First-principles data

hafnium oxide, S_i migration, polar orthorhombic, charge state +2
functional: CCSD(T) embedded in RPA+
remark: this method missed its lab check
Em along [0 0 1]: 1.30 eV